compound & space group & case & theory & remark & result \\
\hline
rhombohedral As3 Au1 Ba3 Pt2 & R32 & - & OFR2 & - & electronic density of states near the Fermi level (within about 0.4 eV) 0.445 states/eV per atom \\
monoclinic In4 S1 Se2 Te1 & Cm & (100) biaxial strain, ε = -1.5% & r2SCAN+D3(BJ) & - & maximum distance from Se to its first-shell neighbors 2.656 Å; (100) out-of-plane strain 1.137 % \\
tetragonal As1 Cs2 Mg2 P1 & P4mm & - & LAK & doubtful & m_h* (harmonic average over directions) 0.890 m_0 \\
monoclinic Ge2 N1 P3 & P2₁ & - & PET-OMAD-S (machine-learned potential) & doubtful: the cell and its end members may not have kept one structure & ΔH_mix relative to GeN₂ (Pa-3) and GeP₂ (Pa-3) 89.31 meV atom⁻¹ \\
triclinic Au1 Lu3 O6 & P-1 & - & GGA-PBEsol & - & electron band mass 1.64 m_0 \\
Al6As5Sb & C222 & - & mBJ & - & calculated minimum direct energy gap 1.892 eV \\
orthorhombic ordered Cd₀.₇₅Zn₀.₂₅Te & Amm2 & [100] axis strained uniaxially by +1.5% & bond-order (force field) & without LO-TO splitting & highest phonon wavenumber at q = 0 (without LO–TO splitting) 222 cm^-1 \\
hexagonal Al1 Au1 Cu6 & P-6m2 & - & r²SCAN & - & crystallographic density D_x 9.955 g cm⁻³; average nearest-neighbour interatomic distance 2.566 Å; a-axis length 5.246 Å; c-axis length 4.235 Å; mean distance d_avg of the 12 nearest atoms from the Au site 2.632 Å \\